First-principles data

Compound, Space group, System, Theory, Result
CdZn7Se2Te6, Pmm2, -0.8% biaxial strain in the (010) plane, DFT (PBEsol), "energy relative to the unstrained cell 1.040 meV/atom; mean in-plane stress, positive in tension -0.769 GPa"
ThSi2-type Si2Y, #141, [100] axis strained uniaxially by +3%, PET-OMat-S (machine-learned potential), "energy relative to the unstrained cell 1.968 meV/atom; uniaxial stress, positive in tension 1.195 GPa"
ordered Ge0.5Si0.5C, #115, "(001) biaxial strain, ε = +1%", mBEEF, "energy relative to the unstrained cell 2.909 meV/atom; mean in-plane stress, positive in tension 4.424 GPa"
GaOPS3, #1, [001] axis strained uniaxially by +1.2%, vdW-DF, "energy relative to the unstrained cell 0.236 meV/atom; uniaxial stress, positive in tension 0.301 GPa"
L12 PtNi3, Pm-3m, -2% biaxial strain in the (110) plane, MEAM (force field), "energy relative to the unstrained cell 11.19 meV/atom; mean in-plane stress, positive in tension -7.589 GPa"
AuH5Rb2, #107, "+3.6% (001) biaxial strain, out-of-plane dimension fixed", DFT (PBEsol), "energy relative to the unstrained cell 4.346 meV/atom; mean in-plane stress, positive in tension 0.932 GPa"
Be4CsP3, #123, "ε = +2% along [100], all other strain components zero", LAK, "energy relative to the unstrained cell 3.377 meV/atom; uniaxial stress, positive in tension 3.099 GPa"
CoLa2NiO6, #148, under +3.6% shear between [11-20] and [1-100], MACE-MPA-0 (machine-learned potential), energy relative to the unstrained cell 2.494 meV/atom; shear stress 1.839 GPa
As6Ga5In, #157, [11-20] axis strained uniaxially by -3%, DFT (PBEsol), "energy relative to the unstrained cell 7.028 meV/atom; uniaxial stress, positive in tension -3.171 GPa"
hcp Ru, -, "ε = +2% along [1-100], all other strain components zero", GFN1-xTB (tight binding), "energy relative to the unstrained cell 7.364 meV/atom; uniaxial stress, positive in tension 7.244 GPa"
AsClSr2, #166, "(0001) biaxial strain, ε = +2%", DFT-LDA, "energy relative to the unstrained cell 4.557 meV/atom; mean in-plane stress, positive in tension 1.282 GPa"
CdCu2S4Ti, #121, "ε = -1.5% along [100], all other strain components zero", DFT (PBEsol), "energy relative to the unstrained cell 1.391 meV/atom; uniaxial stress, positive in tension -1.532 GPa"